Computed values

According to scalar-relativistic Hartree-Fock, an isolated pair of neutral N and Al atoms (lowest electronic state found, relative to the separate atoms) (remark: not checked against measurements) has an interaction energy (0.07 Å apart) of 11776.8 eV, an interaction energy (0.1 Å apart) of 6988.4 eV, an interaction energy (0.125 Å apart) of 4908.4 eV, an interaction energy (0.15 Å apart) of 3627.9 eV, an interaction energy (0.2 Å apart) of 2201.3 eV and an interaction energy (0.25 Å apart) of 1448.1 eV.

According to scalar-relativistic MP2, a two-atom system of uncharged Se and Ir in free space (pair energy minus the sum of the isolated-atom energies, lowest state found) (remark: not checked against measurements; lacks spin-orbit coupling, which matters here) has an interaction energy (1.8 Å apart) of -1.098 eV and an interaction energy (2 Å apart) of -3.532 eV.

According to scalar-relativistic Hartree-Fock, a two-atom system of uncharged N and Te in free space (pair energy minus the sum of the isolated-atom energies, lowest state found) (remark: not checked against measurements) has an interaction energy (0.45 Å apart) of 1040.7 eV, an interaction energy (0.5 Å apart) of 774.0 eV, an interaction energy (0.6 Å apart) of 441.5 eV, an interaction energy (0.7 Å apart) of 265.3 eV, an interaction energy (0.8 Å apart) of 166.9 eV and an interaction energy (0.9 Å apart) of 108.5 eV.

At the scalar-relativistic LDA level, a two-atom system of uncharged C and N in free space (pair energy minus the sum of the isolated-atom energies, lowest state found) (remark: not checked against measurements) shows an interaction energy (0.25 Å apart) of 656.7 eV, an interaction energy (0.3 Å apart) of 440.6 eV, an interaction energy (0.35 Å apart) of 311.3 eV, an interaction energy (0.4 Å apart) of 229.5 eV, an interaction energy (0.45 Å apart) of 172.2 eV and an interaction energy (0.5 Å apart) of 127.4 eV.